{"compound": "Co-doped Cu(111) (one substitutional dopant, site 4.1 Å below the surface)", "method": "rev-vdW-DF2", "remark": "its moment differs between functionals, so its structure may too", "Δm_tot of the slab [Bohr magnetons]": 0.9}